DFT results

[transition-state theory on r2SCAN+rVV10 (no better than guessing on published processes)] bare Mo(110) vs. a-SiO2 (4.1 OH/nm²), initial uptake of bis(cyclopentadienyl)cobalt with no inhibitor, precursor supplied at 10 Pa (remark: this method missed its lab check on sticking probabilities; first steps on ideal surfaces, not a film's selectivity; one patch of a glass that a learned potential made; the slab has a lower form; this approach missed its lab check on selectivity; uptake on Mo(110) may be too high): base-10 logarithm of the uptake rate on Mo(110) relative to SiO2 at 150 °C = 5.8, base-10 logarithm of the uptake rate on Mo(110) relative to SiO2 at 250 °C = 5.3, base-10 logarithm of the uptake rate on Mo(110) relative to SiO2 at 350 °C = 5.2